First-principles data

PbHgCu2Se2Te2 in C2 was studied in HSE06, where its computed band gap Eg equals 0.00 eV.
In experiments on CdSnP2 (I-42d), the band gap is 1.16 eV (300 K, reflectance spectra). cadmium tin phosphide in P-4m2 was studied in PBEsol (remark: doubtful: it relaxed to a cell whose proportions differ from the given one's by over 8%), where its computed band gap Eg equals 0.00 eV.
Ga3AgCa in I-4m2 was studied in HSE06, where its computed band gap Eg equals 0.00 eV.
Within GW (G₀W₀@HSE06), CdKCl2Br in P4/mmm is found to have a computed band gap Eg of 3.89 eV.
silicon tetrachloride in I-43m (under 1 GPa) was studied in PBEsol+D3(BJ), where its computed band gap Eg equals 5.34 eV.
TiNb3CN3 in P3m1 (-3.6% uniaxial strain along [11-20]) was studied in vdW-DF3-opt2, where its computed band gap Eg equals 0.00 eV.
ZnMgTe2 in Pm was studied in TPSSh, where its computed band gap Eg equals 2.40 eV.
RhIrCr2Hf4 in P4/mmm was studied in PBEsol, where its computed band gap Eg equals 0.00 eV.